Relaxed structures from a DFT study of these cases:
- an O vacancy with added N near the interface of amorphous SiO2 on amorphous InGaZnO4 (model 2)
- an O vacancy near the interface of amorphous SiO2 on amorphous InGaZnO4 (model 2)

They can include metastable forms and reference structures, such as a clean host or a free molecule. Learned potentials proposed many of the starting structures, and made any amorphous part.

A periodic cell (Ga20In20O150Si35Zn20), relaxed in r2SCAN:
245
Lattice="11 0 0 0 11 0 0 0 26.7144" pbc="T T T"
O 1.384 6.974 0.042
In 10.981 9.08 0.035
O 7.009 1.483 0.102
Zn 8.963 1.097 0.177
In 8.375 5.909 0.222
Zn 10.656 3.409 0.616
O 7.192 4.029 0.602
O 6.645 7.095 0.729
O 6.757 9.65 1.002
O 9.726 10.507 1.029
Ga 2.529 10.604 1.016
Zn 2.88 7.749 1.099
O 9.767 7.685 1.142
Zn 6.027 0.469 1.415
Zn 0.067 6.243 1.639
O 9.438 2.359 1.742
O 1.535 9.136 1.733
Zn 2.332 2.627 1.844
O 3.887 6.348 1.79
O 4.208 10.95 1.78
O 1.536 0.903 2.028
O 0.92 4.14 2.003
O 9.129 5.334 2.169
In 8.495 9.146 2.236
Zn 10.366 0.741 2.483
In 7.845 3.409 2.623
In 5.706 6.735 2.625
O 6.485 1.789 3.037
O 3.511 3.416 3.085
O 1.151 6.735 3.205
In 2.792 5.357 3.322
O 7.473 7.669 3.439
Ga 1.551 8.502 3.544
Ga 4.373 10.209 3.472
O 8.755 10.763 3.57
O 6.72 5.083 3.657
Ga 8.477 6.036 3.779
O 3.414 8.683 3.823
In 0.041 3.608 3.869
Zn 1.68 0.614 4.029
O 6.105 10.094 4.051
O 0.041 1.573 4.239
Zn 4.751 2.391 4.152
O 3.543 0.606 4.366
Ga 7.149 0.642 4.419
O 9.086 3.915 4.434
O 4.415 6.325 4.499
O 0.731 9.843 4.504
Zn 9.864 0.092 5.19
O 1.501 4.649 5.191
O 9.324 6.67 5.304
Ga 5.745 5.21 5.372
Zn 6.613 8.656 5.381
Ga 3.685 7.683 5.649
O 5.77 1.47 5.707
O 8.333 1.18 5.772
O 4.545 3.828 5.803
O 1.774 7.755 5.823
In 0.242 6.28 6.237
O 6.561 6.785 6.187
Ga 2.754 3.731 6.283
In 4.133 0.341 6.373
O 4.709 9.079 6.356
Ga 0.992 9.458 6.383
O 7.978 9.543 6.433
In 9.003 3.023 6.508
O 7.153 4.335 6.473
O 2.579 1.912 6.611
Ga 8.228 5.926 6.715
O 10.892 10.921 6.815
Zn 6.004 2.849 7.218
O 3.97 6.498 7.183
O 9.756 4.966 7.263
O 2.431 10.303 7.258
Zn 7.396 0.209 7.459
Ga 1.004 1.225 7.453
O 10.838 2.662 7.501
O 10.708 8.35 7.487
Ga 8.878 8.711 7.762
Zn 5.729 6.717 8.034
O 2.437 4.22 8.062
O 5.465 0.067 8.192
O 7.759 2.118 8.2
O 8.222 6.988 8.342
O 0.883 6.233 8.406
Zn 0.242 4.274 8.518
Ga 2.745 6.078 8.455
In 3.972 9.448 8.486
Zn 3.111 2.602 8.998
O 5.083 2.831 8.984
Ga 0.735 8.103 9.106
O 8.224 9.814 9.117
O 1.635 1.404 9.193
O 2.626 7.949 9.249
O 6.276 5.344 9.405
O 5.322 8.079 9.466
Ga 8.012 5.814 9.82
Ga 8.279 2.502 9.899
O 0.448 9.783 9.937
In 5.286 0.97 10.134
O 3.572 5.678 10.183
Zn 9.691 10.51 10.228
O 3.657 10.63 10.271
O 9.717 1.456 10.375
O 8.837 4.247 10.352
Ga 5.041 4.291 10.357
Ga 0.504 1.868 10.542
O 0.659 3.767 10.635
In 6.973 8.838 10.621
O 10.865 7.583 10.732
Ga 4.036 7.452 10.785
O 3.572 3.135 10.944
O 0.041 6.189 11.027
O 7.011 2.029 11.222
Ga 2.32 4.417 11.218
O 8.047 6.988 11.269
In 1.945 10.244 11.343
O 5.94 10.482 11.578
O 8.64 9.729 11.799
Zn 10.046 4.216 11.891
O 1.016 0.97 12.023
O 2.933 8.326 11.999
O 5.507 7.796 12.11
O 5.527 4.737 12.2
O 10.707 6.107 12.442
In 9.674 8.093 12.521
In 7.479 0.353 12.705
O 2.43 5.432 12.667
Zn 6.645 3.301 12.851
In 6.85 6.327 12.943
In 4.538 9.49 13.054
Zn 1.677 7.082 13.2
O 0.533 8.663 13.451
O 10.037 3.403 13.593
O 2.618 10.322 13.645
O 7.831 4.63 13.818
O 6.306 1.791 13.902
O 8.977 0.524 14.025
In 0.988 2.108 13.98
In 3.894 5.089 14.069
O 8.416 7.42 14.067
O 3.246 3.172 14.37
Si 1.339 9.717 14.439
O 5.859 10.377 14.372
O 5.517 6.338 14.593
Si 9.059 4.016 14.73
O 0.31 10.861 14.924
Si 5.849 0.815 15.121
O 2.537 6.545 15.059
Si 9.71 10.858 15.255
Si 8.376 8.021 15.587
O 9.285 9.332 15.567
O 8.359 2.961 15.733
O 4.434 1.264 15.766
Si 3.657 2.672 15.845
O 9.911 4.986 15.768
O 4.288 8.324 15.777
O 1.744 8.946 15.797
Si 5.552 7.318 15.899
O 6.824 8.277 15.935
Si 2.781 7.759 16.102
O 4.593 3.979 16.262
O 6.893 0.872 16.36
O 9.489 0.725 16.599
Si 8.221 1.71 16.741
O 8.853 7.056 16.772
O 2.495 2.487 16.948
Si 9.651 5.728 17.205
O 5.466 6.324 17.17
Si 5.098 4.799 17.568
O 2.759 7.447 17.673
O 6.357 4.026 18.137
O 10.903 6.242 18.107
O 0.689 0.961 18.165
O 8.822 4.805 18.232
O 8.188 2.237 18.268
Si 1.964 1.966 18.378
O 3.913 4.796 18.649
Si 7.787 3.709 18.795
O 3.115 1.128 19.186
O 1.475 3.247 19.231
Si 2.818 7.933 19.216
O 10.049 9.866 19.159
Si 10.984 0.193 19.411
O 3.274 9.47 19.392
Si 0.1 6.631 19.689
O 1.359 7.632 19.821
O 3.859 7.024 20.041
Si 4.005 5.425 20.147
Si 2.83 10.838 20.151
O 10.078 1.247 20.259
O 9.896 7.512 20.348
O 7.665 3.769 20.402
O 1.235 10.757 20.362
O 0.323 5.242 20.512
Si 9.491 9.076 20.508
Si 1.409 4.035 20.639
O 5.464 5.175 20.718
O 7.898 9.101 20.866
O 2.839 4.716 20.998
Si 6.611 4.365 21.487
O 3.518 0.031 21.593
O 7.899 0.595 21.709
Si 9.522 0.676 21.676
O 10.037 10.089 21.713
O 1.112 2.938 21.788
O 5.775 9.922 22.124
Si 7.369 10.082 22.077
O 5.873 3.154 22.263
O 7.303 5.422 22.454
Si 4.519 10.67 22.808
O 10.087 1.621 22.851
Si 0.512 2.337 23.154
O 8.728 7.471 23.403
O 5.081 0.997 23.548
O 9.617 5.072 23.521
Si 8.248 5.94 23.648
O 7.966 9.873 23.575
Si 5.371 2.58 23.67
O 3.791 9.731 23.912
O 1.385 1.251 24
O 3.956 3.231 24.191
O 0.474 3.522 24.24
O 0.961 6.025 24.378
Si 8.852 8.766 24.37
Si 10.786 4.926 24.592
O 6.504 2.962 24.774
O 10.339 9.158 24.803
O 3.253 7.296 24.856
O 7.575 5.768 25.072
Si 3.976 8.728 25.172
O 5.568 8.554 25.411
Si 2.124 6.299 25.464
Si 1.149 1.278 25.62
Si 3.476 3.422 25.723
O 8.094 8.485 25.795
O 2.83 4.887 25.913
O 10.705 1.813 26.125
O 10.259 4.935 26.153
O 1.432 10.806 26.214
O 2.341 2.324 26.253
Si 6.397 2.953 26.4
Si 6.68 8.482 26.57
O 3.418 9.21 26.603
O 4.764 3.1 26.687
